{"formula": "InMe3 adsorbed on amorphous HfO2 with 6.7 OH per nm²", "case": "coverage 0.84 per nm², intact", "xc": "HSE06-D3//r²SCAN+rVV10", "remark": "not checked against measurements; one small patch, and a learned potential made the glass", "adsorption energy, negative when adsorption is favourable [eV]": -1.34}
{"formula": "layer of I adatoms on the (110) surface of NiAl with mixed Al-Ni termination", "case": "0.94 nm² cell", "xc": "optB88-vdW//rev-vdW-DF2", "remark": "not checked against measurements", "average formation energy per adsorbate at a coverage of 1.1 nm⁻², relative to gas-phase I2 [eV]": -1.58, "average formation energy per adsorbate at a coverage of 2.1 nm⁻², relative to gas-phase I2 [eV]": -1.60, "average formation energy per adsorbate at a coverage of 3.2 nm⁻², relative to gas-phase I2 [eV]": -1.61, "average formation energy per adsorbate at a coverage of 4.3 nm⁻², relative to gas-phase I2 [eV]": -1.62, "average formation energy per adsorbate at a coverage of 5.3 nm⁻², relative to gas-phase I2 [eV]": -1.54, "average formation energy per adsorbate at a coverage of 6.4 nm⁻², relative to gas-phase I2 [eV]": -1.52}
{"formula": "gas-phase dissociative ionization e⁻ + EtCOOH → CH3CHC(O)OH + H⁺ + 2 e⁻", "case": "parent molecule: propionic acid", "xc": "B2GP-PLYP-D3(BJ)//ωB97X-D3(BJ)", "remark": "this method's mean absolute error is over its lab check's limit", "reaction threshold energy from thermochemistry at 0 K [eV]": 17.44}
{"formula": "the gas-phase dissociative electron attachment e⁻ + Hf(O)H → HfO⁻ + H", "xc": "CCSD(T)//ωB97X-D3(BJ)", "remark": "not checked against measurements", "reaction threshold energy from thermochemistry at 0 K [eV]": 1.50}
{"formula": "chlorine-passivated silicon (001) 2×1 surface having SB steps with rebonded edge atoms", "case": "reaction SiH4(g) + Cl* → SiH3* + HCl(g) (exchange with a surface group; the two bonds swap partners) at a surface Si atom that is rebonded to a step, 4.73 nm² cell", "xc": "ωB97M-V//r²SCAN+rVV10 with a CCSD(T) cluster correction", "remark": "not checked against measurements", "activation barrier relative to the adsorbed state [eV]": 2.07, "ETS relative to separated reactants [eV]": 1.76, "reverse barrier from the adsorbed products [eV]": 1.30, "Ea,overall incl. desorption (largest energy increase from any state to a later one) [eV]": 2.07}
{"formula": "rutile TiO₂ with 2 Y_Ti and 1 V_O per 8-f.u. cell", "case": "lowest arrangement found, (110) film at 0% biaxial strain, space group Imm2", "xc": "LDA", "remark": "not checked against measurements; for one orientation of the dopants", "strain energy relative to the unstrained cell [meV per formula unit]": 0.0, "average in-plane stress σ_avg (> 0 for tension) [GPa]": 0.0}
{"formula": "SiO₂ on unstrained Si₀.₇₅Ge₀.₂₅(001)", "case": "mean line of the regular O atoms inside the amorphous SiO2 in a stack", "xc": "HSE06 ΔSCF", "remark": "one small model of the interface; the alloy is an ordered stand-in", "O 1s binding energy relative to the Si₀.₇₅Ge₀.₂₅ VBM, calibrated to one measured peak [eV]": 532.67}
{"formula": "H₂O + SiF(OH)₂(NHSiH₃) → SiH₃(NH₂) + SiF(OH)₃ (in water)", "case": "undissociated molecules at 1 mol/L in pure water, no explicit solvent", "xc": "ωB97M-V/C-PCM//B3LYP-D4", "remark": "checked against only a few measurements", "Gibbs free energy of reaction at 25 °C [kJ/mol]": -40.0}
{"formula": "non-crystalline In–Ga–Zn oxide with [In]:[Ga]:[Zn] = 1:1:2", "case": "O atom (bonded to 1 Ga and 3 Zn; 3.87 Å from the defect) at interstitial H (charge -1; as a hydroxyl; nearest metals Ga at 2.3 Å, Zn at 2.4 Å, Zn at 2.5 Å, Ga at 2.6 Å and In at 2.8 Å)", "xc": "HSE06 on r²SCAN geometries", "remark": "such values missed their lab check; a learned potential made the glass; metals trap two of the electrons, and in HSE06 such forms are almost never as stable as charge +1; includes a lasting rearrangement of the glass", "¹⁷O quadrupole coupling constant (C_Q) [MHz]": -2.65}
{"formula": "NbHg₃F₆", "sg": "P-31m", "case": "r2SCAN structure", "xc": "r²SCAN", "remark": "without dispersion, so weakly bound layers or chains may lie too far apart", "ballistic conductance per unit area across the (0001) plane [×10¹⁵ S/m²]": 0.00392, "ballistic conductance per unit area across the (10-10) plane [×10¹⁵ S/m²]": 0.388, "ballistic conductance per unit area across the (11-20) plane [×10¹⁵ S/m²]": 0.387, "ballistic conductance per unit area across the (10-11) plane [×10¹⁵ S/m²]": 0.335}
{"formula": "NH₂/NH-terminated β-Si₃N₄(0001) (6.0 NH₂ nm⁻², 6.0 NH nm⁻²)", "case": "band of the antisymmetric Mo-Cl stretch of Cl bonded to Mo (mixed with the skeletal bend at Mo bonded to three Cl and two N; skeletal bend at Si bonded to four N; one mode per cell) at the reacting site after the step N-MoCl4* + NH3 → N-MoCl3(NH2)* + HCl (earlier: MoCl5 binds at N-H and loses Cl as HCl; one surface proton had also moved), 1.5 nm² cell", "xc": "rev-vdW-DF2", "remark": "such values missed their lab check in r2SCAN+rVV10; the product may have lower forms; less sure, as it couples to atoms that were held", "harmonic vibrational frequency [cm^-1]": 318}
{"formula": "thorium at the coincidence-lattice interface between the (111) face of Ir and the (001) face of TiN", "case": "one solute atom per 1.02 nm², matched at 16:11 surface cells, rotated by 4.3°, TiN strained by 3.6% and 0.3%", "xc": "GGA-PBEsol", "remark": "the same calculation in r2SCAN missed its lab check; an idealized interface, with no sites tried inside the TiN", "Rice-Wang change in cleavage work per impurity atom (negative when embrittling), impurity left on the Ir side of the cleaved interface [eV]": -2.36}